Calculated properties

r2SCAN+rVV10 run on Mo_2 on TiN(111) with the next N plane completely substituted by F, best structure from the search, no reaction with the substrate (remark: this method missed its lab check; rests on an intact structure that is metastable against reacting with the surface; an idealized termination) finished: energy gain per atom on clustering of isolated adatoms (positive if clustering is favourable) = 1.29 eV, adatom detachment energy (one atom, final state an isolated adatom) = 2.59 eV, E_form per atom (vs. bulk metal) = 4.50 eV, cluster binding energy per atom with respect to atoms in vacuum (> 0 if bound) = 1.49 eV
rev-vdW-DF2 run on Ag5 cluster on H-terminated Si(111) (one H per top Si atom), best structure from the search, no reaction with the substrate (remark: the same calculation in r2SCAN+rVV10 missed its lab check; a cluster changed between flat and heaped in this method; the flat form isn't level) finished: energy gain per atom on clustering of isolated adatoms (positive if clustering is favourable) = 1.02 eV, E_form per atom (vs. bulk metal) = 1.28 eV, cluster binding energy per atom with respect to atoms in vacuum (> 0 if bound) = 1.49 eV, E_3 + E_2 − E_N (adsorbed clusters, N the total number of atoms) = 1.31 eV